DFT results

HSE06 hybrid DFT predicts that cubic ZrV4W [F-43m] has a lowest zone-center optical phonon frequency (negative if imaginary) of 155.8 1/cm.